Cd$_2$MgSe$_2$S(110) surface (Cmc2$_1$, #36), MgCdSeS-terminated, with MgCdSeS beneath, from the bulk band edges
functional: DFT-HSE06
electron affinity: 4.17 eV

VS (P63/mmc), (21-30) surface, ending in S over 2 V, S and S, from the bulk band edges
functional: DFT-r2SCAN
electron affinity: 3.56 eV

CaBa$_5$Te$_6$(131) surface (C2/m, #12), Te-terminated, with Ba$_5$CaTe$_4$ beneath, from the bulk band edges
functional: DFT-HSE06
electron affinity: 2.48 eV

NiAg$_2$SrF$_6$(001) surface (P2$_1$/c, #14), terminated by 2 F, with SrNi beneath, from the bulk band edges
functional: r2SCAN+U
electron affinity: 3.31 eV

GaAgSeS(110) surface (Cc, #9), Ag-terminated, with Se beneath, from the bulk band edges
functional: DFT-HSE06
electron affinity: 4.01 eV

CaBiVO5 (Pbca), (011) surface, ending in O over O, CaV, O, O and BiO2, from the bulk band edges
functional: DFT-HSE06
electron affinity: 2.72 eV

AgRhF6 (P-1), (111) surface, ending in 0.5 F (out of AgRhF2) over half a plane of F, half a plane of AgRhF2, half a plane of F, 2 F, AgRhF1.5 (out of AgRhF2) and 2 F, from the bulk band edges
functional: DFT-r2SCAN
electron affinity: 7.87 eV

RuSrO$_3$(31$\bar{2}$) surface (C2/m, #12), RuSrO3-terminated, with RuSrO3 beneath, from the bulk band edges
functional: DFT-HSE06
electron affinity: 2.78 eV

Y$_3$Si$_5$ON$_9$(010) surface (Pbcm, #57), Y-terminated, with 2 N (out of SiON$_2$) and 2 Y beneath, from the bulk band edges
functional: DFT-HSE06
electron affinity: 0.40 eV

RbH2I3O9 (P1), (001) surface, ending in I (out of HI) over O (out of IO2) and O, from the bulk band edges
functional: DFT-r2SCAN
electron affinity: 1.90 eV

IrInBa$_4$O$_8$(041) surface (Cmmm, #65), BaO-terminated, with In and 2 O beneath, from the bulk band edges
functional: DFT-r2SCAN
electron affinity: 3.12 eV

WSiO$_5$(001) surface (C2/c, #15), terminated by half a layer of SiO, with O beneath, from the bulk band edges
functional: DFT-r2SCAN
electron affinity: 6.12 eV

TiCaF$_5$(11$\bar{2}$) surface (C2/c, #15), F-terminated, with F and F beneath, from the bulk band edges
functional: r2SCAN+U
electron affinity: 3.35 eV

CuP$_{15}$($\bar{1}$11) surface (P$\bar{1}$, #2), P-terminated, with P, CuP, P, P and 6 P beneath, from the bulk band edges
functional: r2SCAN+rVV10
electron affinity: 3.99 eV

Fe$_4$O$_5$(130) surface (Cmcm, #63), terminated by half a layer of FeO, with FeO, O, Fe, O, FeO and FeO beneath, from the bulk band edges
functional: r2SCAN+U
electron affinity: 3.46 eV

monoclinic LaSc$_3$B$_4$O$_{12}$(10$\bar{2}$) surface (C2/c, #15), terminated by half a layer of B$_4$O$_{12}$, with LaSc$_3$ beneath, from the bulk band edges
functional: DFT-r2SCAN
electron affinity: 2.59 eV